Calculated properties

Li7TaO6 in P1 by HSE06 hybrid DFT → calculated band gap 6.18 eV
InAlTe3 in Cc by r2SCAN meta-GGA → volume 35.1 Å³/atom
CsScTe2 in R-3m by HSE06 hybrid DFT → calculated least direct gap 2.22 eV, calculated band gap with spin-orbit coupling 1.29 eV, density 4.99 g/cm³, energy above competing phases -13 meV/atom
Nd2Cu2Hg in Cmmm by r²SCAN, from the optical spectrum → plasma energy of the free electrons 4.16 eV
Ag2O3 in Fdd2 by Boltzmann equation in r²SCAN → share of the lattice thermal conductivity that is tunnelling between modes at 300 K by the Boltzmann equation in r2SCAN 1.60 %, ratio of the best direction's lattice thermal conductivity to the worst's at 300 K by the Boltzmann equation in r2SCAN 2.59, lattice thermal conductivity in its worst direction at 300 K by the Boltzmann equation in r2SCAN 12.98 W/(m K), mean width of the phonons, as a share of their frequency, at 300 K by the Boltzmann equation in r2SCAN 0.54 %, mean lattice thermal conductivity at 300 K by the Boltzmann equation in r2SCAN 23.58 W/(m K), mean lattice thermal conductivity in r2SCAN at 300 K in grains of 20 nm 5.4 W/(m K)
NaO in Pm-3m by r2SCAN meta-GGA → bulk modulus 63 GPa
InGa2AlO6 in Pna21 by MPB, on r²SCAN with the gap of HSE06 → least pitch of two waveguides at 450 nm 963 nm
BaSnS2 in P21/c by phonons at Γ and the response to a field (r²SCAN+rVV10) → static permittivity, as AMSET was given it 15.2, polar phonon's effective energy 21 meV
chalcopyrite CaGeN2 by r²SCAN+rVV10 → shear modulus 55 GPa, Young's modulus 145 GPa
MgPd4Pt in Cmmm by r2SCAN meta-GGA → root-mean-square Fermi velocity 3.25 10⁵ m/s, plasma frequency along a 4.67 eV, plasma frequency along b 4.06 eV, plasma frequency along c 4.57 eV
MnV4O12 in C2 by r²SCAN+U → largest atomic moment 2.51 μB, magnetisation 0.00 T, lead of parallel spins over the best other order -1 meV per magnetic atom
TaCo2B3 in Pnma by r2SCAN meta-GGA → width of the hyperbolic range of photon energy 0.00 eV, chroma C* 4, lightness L* 77, redness a* 1, yellowness b* 4, least plasma energy over polarisations 2.34 eV
Ag2InGaTe4 in I-4 by strained cells' levels (r²SCAN, without spin-orbit coupling) → holes' deformation potential 2.9 eV
Cu2MgIn2S5 in Cm by vdW-DF-cx → density 4.20 g/cm³, energy above competing phases 35 meV/atom
MgAl2SiN4 in Pmn21 by r²SCAN+rVV10 → volume 10.5 Å³/atom
Ir3Si5 in P21/c by r2SCAN meta-GGA → energy of formation -0.67 eV/atom